formula & space group & case & functional & result \\
\hline
IrPtSi$_2$ & Pmc2$_1$ & - & DFT-PBEsol & lattice constant a 3.544 Å; lattice constant b 6.029 Å; lattice constant c 5.440 Å; density 12.67 g/cm³; mean distance to the nearest neighbour 2.408 Å; shortest distance between two atoms 2.397 Å \\
Ti3MoSi4 & Pm & Sn substituting for Si (site 4 of 4), 25% Sn & DFT-PBEsol & lattice constant a 5.041 Å; lattice constant b 3.711 Å; lattice constant c 6.698 Å; mean distance from the doped site to its 9 nearest neighbours 2.736 Å; change in volume per atom 9.609 % \\